Calculated properties

* gas-phase dissociative ionization e⁻ + GaBr3(py) → GaBr2(py)⁺ + Br + 2 e⁻, py: pyridine: B2GP-PLYP-D3(BJ)//ωB97X-D3(BJ) (remark: not checked against measurements) 0 K thermochemical limit for the reaction 9.77 eV